Simulation summary

elementary step SiIN(C(CH₃)(NCH₃))(CH₃)* → SiI* + Me-amd* on CoSi(100) with mixed Co/Si termination, Me-amd: N,N'-dimethylacetamidinate | harmonic transition-state theory on RPBE//rev-vdW-DF2 (remark: an adsorbate has partly split; close to its periodic image, so may depend on the cell's size) | decadic logarithm of the forward rate coefficient in s⁻¹ at 200 °C 9.2 | decadic logarithm of the forward rate coefficient in s⁻¹ at 300 °C 9.7 | decadic logarithm of the forward rate coefficient in s⁻¹ at 400 °C 10.1
amorphous ZrO2, reaction Zr-O + NH3 → Zr-NH2 + H-O of one molecule with one Zr-O bond, at one 2.05 Å bond picked as typical, with the attacked Zr bonded to 7 O, and the leaving O to 3 Zr at angles of 98° and 140° to the bond, in the product | r²SCAN+rVV10 (remark: a learned potential made the glass; other bonds change too; the attacked bond doesn't fully break) | net atomic charge on the attacked Zr (Bader) 2.66 e | Bader charge q(O) of the leaving atom -1.36 e | Bader charge on the N atom of the molecule -1.45 e | transferred-H Bader charge 0.62 e
cobalt aluminide [Pm3̄m, cubic], interstitial O, lowest-energy site, O coordinated by 2 Co and 4 Al | DFT-r2SCAN (remark: run without spin, though r2SCAN would give the crystal moments) | d_min(O-Co) 1.81 Å | d_min(O-Al) 1.99 Å | distance between the O atom and the closest Co site of the perfect lattice 1.41 Å
tantalum hemicarbide [P3̄m1, trigonal], vacancy-assisted Mo migration, replacing tantalum, paired with a vacancy on the Ta sublattice, rich limits from elemental solids or vacancy formation energy falling to zero, secondary compounds ignored | optB86b-vdW on r²SCAN geometries (remark: the same calculation in r2SCAN missed its lab check; diffusion in real samples may be far faster) | diffusion activation energy at the equilibrium vacancy concentration under Ta-rich conditions 8.53 eV | diffusion activation energy at the equilibrium vacancy concentration under C-rich conditions 7.54 eV
Y-doped wurtzite AlN with Y on 25% of cation sites, zero stress, single Al₃₆Y₁₂N₄₈ SQS, homogeneous polarization switching via the nonpolar h-BN-like phase | DFT-PBEsol (remark: the same calculation in r2SCAN+rVV10 missed its lab check; real films switch at far lower fields) | intrinsic coercive field from the maximum slope of the switching path, forward 22.6 MV/cm | intrinsic coercive field from the maximum slope of the switching path, backward 20.6 MV/cm
Si–C bond cleavage by aqueous OH⁻ in the low-k organosilicate cluster model SiF₃-CH₃, extra explicit waters: 4, etchant: 1 M, mechanism: associative | r²SCAN-D4/SMD//B3LYP-D4 (remark: this method missed its lab check; the change with temperature is unreliable) | log10 of the Eyring rate constant per bond (s⁻¹) at 80 °C and 1 M etchant -5.5
NH2 adsorbed on 4H-SiC(0001), with one OH on each top Si atom, coverage 1.02 per nm², intact | r²SCAN+rVV10 (remark: an idealized termination) | energy cost of deforming the surface to its adsorbed geometry 0.21 eV | adsorbate strain energy (distortion/interaction analysis) 0.01 eV | interaction energy between the distorted adsorbate and distorted surface -0.57 eV | E_ads,nl (nonlocal dispersion part of the adsorption energy) -0.10 eV | adsorption ΔZPE 0.10 eV | highest harmonic vibrational frequency of the adsorbate 3522 cm-1
sinoite (disilicon dinitride oxide), O on the N site paired with a Si vacancy, in the q = -1 charge state | DFT-r2SCAN | QTAIM charge of a single O atom 2.8 Å away from the defect centre -1.62 e | QTAIM charge of a single Si atom 2.8 Å away from the defect centre 3.11 e | QTAIM charge of a single N atom 3.3 Å away from the defect centre -1.55 e | QTAIM charge of a single Si atom 3.4 Å away from the defect centre 3.15 e | QTAIM charge of a single Si atom 3.6 Å away from the defect centre 3.16 e | QTAIM charge of a single N atom 3.9 Å away from the defect centre -2.31 e
low-density amorphous InGaZnO₄ (5.24 g/cm³), O atom (neighbours Ga at 1.86 Å (which has 4 O), Ga at 1.90 Å (4 O), Zn at 2.03 Å (4 O), Zn at 2.27 Å (4 O)), defect-free, melt-quenched sample 7 | LAK ΔSCF on r²SCAN geometries (remark: not checked against measurements; a learned potential made the glass) | O 1s XPS binding energy shift vs. the mean over O atoms in the defect-free film 0.59 eV
gaseous MnO, name: manganese monoxide | r²SCAN-D4//ωB97X-D3(BJ) (remark: not checked against measurements) | adiabatic ionisation potential (AIP) 8.96 eV | EA_vert 1.07 eV | electron affinity (adiabatic) 1.08 eV | first VDE of the corresponding monoanion 1.12 eV
gas-phase dissociation La(OMe)⁻ → La + OCH3⁻ | ωB97M-V//ωB97X-D3(BJ) (remark: not checked against measurements; an atom's spin-orbit lowering may be too small) | fragmentation energy at 0 K 3.77 eV
Si(100)-(2×1), with one H on each dimer atom, C atom (in C4H13N2Si; bonded to 3 H and N; one of 4 alike) of the adsorbed product of the step Si-H* + SiH(NMe2)3 → Si-SiH(NMe2)2* + HNMe2, coverage 0.85 per nm² | r²SCAN on r²SCAN+rVV10 geometries (remark: the product may have lower forms) | net Bader charge of the carbon atom in the ground state 0.35 e | QTAIM charge of C in the presence of the core hole, including the hole's charge -0.76 e | ΔN_Bader of the adsorbate (core-hole state minus ground state, overestimates charge transfer) 0.27